First-principles data

DFT-PBEsol gives a SrCa<sub>2</sub>Zn<sub>2</sub>(100) slab (Cmmm) (film 8.8 angstroms in thickness) (remark: doubtful) a near-Fermi-level density of states (DOS, window half-width ≈ 0.2 eV) of 1.001 states/eV per atom.
r2SCAN+rVV10 gives a neutral vacancy on the tellurium sublattice (V<sub>Te</sub>) (next to 3 Sb) in a sheet of ScSbSe<sub>2</sub>Te (supercell size: 30 atoms) (remark: doubtful) an EA of 4.6 eV.
vdW-DF-cx gives a TiPt<sub>4</sub>(001) slab (Imma) (film 14.0 angstroms in thickness) a near-Fermi-level density of states (DOS, window half-width ≈ 0.2 eV) of 0.840 states/eV per atom.
r2SCAN+SOC predicts that a TaZn<sub>3</sub>(0001) slab (P6<sub>3</sub>/mmc) (film 20.0 angstroms in thickness) has an E<sub>surf</sub> of 1.9 J/m^2.
DFT-PBEsol predicts that the (11-20) surface of SrPtPoO6 (P312) (10.8 Å film) (remark: doubtful: the cell isn't fully relaxed) has an EA of 5.7 eV.
vdW-DF predicts that Se substituting for O in LiNbO2 (P63/mmc) (1 in 16) (remark: doubtful: it includes the strain energy of another functional's geometry) has a substitutional energy of 5.5 eV.
SOGGA predicts that Ti4Fe2As3 (Amm2) (remark: doubtful: it includes the strain energy of another functional's geometry) has an E<sub>f</sub> of -0.8 eV atom⁻¹.
DFT-PBEsol gives a Pd<sub>3</sub>Cu(10-10) slab (P6<sub>3</sub>/mmc) (film 9.3 angstroms in thickness) (remark: doubtful) a near-Fermi-level density of states (DOS, window half-width ≈ 0.2 eV) of 1.240 states/eV per atom.
HISS gives a (110) film of YAu<sub>2</sub>In (approximately 7 Å thick, with Hg on the outermost Au sites) (remark: doubtful) a near-Fermi-level density of states (DOS, window half-width ≈ 0.2 eV) of 0.588 states/eV per atom.
DFT (r2SCAN) predicts that Na<sub>3</sub>Ba<sub>2</sub>CaSb<sub>2</sub>Bi (Amm2) has an E<sub>f</sub> of -1.0 eV atom⁻¹.
DFT-PBEsol gives Re<sub>4</sub>CrSi<sub>3</sub> (I4/mcm) a calculated VBM–CBM gap of 0.0 eV.
DFT (LDA) gives LaLuGa<sub>2</sub>O<sub>6</sub> (R32) a harmonic mean of the directional hole effective masses of 1.701 mₑ.
hybrid DFT (HSE06) predicts that substitutional indium on the tin site (In<sub>Sn</sub>) in NiCuSn<sub>4</sub> (P4/mmm) (site fraction 1/16) has a substitutional energy of -0.3 eV.
r2SCAN+rVV10 gives substitutional iron on the cobalt site (Fe<sub>Co</sub>) (next to 4 Al and 4 Co) in Co<sub>3</sub>Al (Fm-3m) (site fraction 1/24) a near-Fermi-level density of states (DOS, window half-width ≈ 0.4 eV) of 0.754 states/eV per atom, a spin polarisation near the Fermi level of -57.74 %, a total spin magnetic moment of the cell of 39.56 μB and a largest single-site spin moment (m<sub>max</sub>) of 2.573 μB.
DFT-PBEsol gives Ba<sub>2</sub>Sr<sub>3</sub>Ga<sub>5</sub>Sn (P-6m2) a lattice parameter along the a axis of 5.796 Å and a c of 10.54 Å.
r2SCAN+rVV10 predicts that InAlS2 (Pnma) has a cell volume per atom of 24 A^3/atom.
r2SCAN-L predicts that substitutional indium on the antimony site (In<sub>Sb</sub>) in Sr<sub>2</sub>PtNSb (P4/mmm) (site fraction 1/6) (remark: doubtful: it includes the strain energy of another functional's geometry) has a substitutional energy of 1.4 eV.
HSEsol gives a BaLa<sub>2</sub>Co(11-20) slab (R3m) (film 4.1 angstroms in thickness) a near-Fermi-level density of states (DOS, window half-width ≈ 0.2 eV) of 0.702 states/eV per atom.
DFT (r2SCAN) predicts that Fe<sub>7</sub>Co<sub>5</sub>Pd<sub>2</sub> (P4/mmm) has a near-Fermi-level density of states (DOS, window half-width ≈ 0.4 eV) of 0.529 states/eV per atom, a spin polarisation near the Fermi level of -53.68 % and a largest single-site spin moment (m<sub>max</sub>) of 3.112 μB.
vdW-DF2 predicts that substitutional magnesium on the indium site (Mg<sub>In</sub>) (6-fold site) in In<sub>7</sub>Sn<sub>3</sub> (P6<sub>3</sub>mc) (site fraction 1/28) has a substitutional energy of 0.0 eV.
PBEsol+DMFT gives a (100) film of Ir3Co (about 8 Å thick, with Rh for the outermost Co) a maximum long-time d-shell magnetic moment in the paramagnetic phase of 0.526 μB, a max. d-shell μ<sub>inst</sub> of 1.564 μB and a m*/m<sub>band</sub> of 1.181.
DFT (r2SCAN) predicts that a neutral S vacancy (site 5 of 6) in Cd4Zn3S6Se (R3m) (42-atom cell) has a calculated largest gap near E<sub>F</sub> of 1.136 eV and a calculated energy gap between occupied and unoccupied states of 1.136 eV.
SevenNet-0 (machine-learned potential) predicts that NiVO<sub>4</sub> (C2/m) has a wavenumber of the lowest-lying optical phonon at the Brillouin zone centre (negative if imaginary) of 88.60 cm⁻¹.
DFT (r2SCAN) gives a Co<sub>2</sub>AgAl(11-20) slab (P3m1) (film 6.7 angstroms in thickness) a calculated VBM–CBM gap of 0.0 eV.